Calculated properties

| compound | space group | system | theory | result |
|---|---|---|---|---|
| ordered AlP₀.₇₅Sb₀.₂₅ | Amm2 | using the Al₄P₃As cell parameters | GGA-PBE | ΘD (elastic) 433.4 K |
| SnCdSe₂ | - | freestanding sheet, using the SnHgSe₂ cell parameters | r²SCAN | directional harmonic mean hole mass ⟨1/mh*⟩⁻¹ 0.653 mₑ |